Simulation summary

With B3LYP, we obtain for inverse spinel Mg₂TiO₄ [Imma] (biaxially strained by +3% in the (001) plane, cell otherwise fixed) a calculated band gap Eg of 4.5 eV.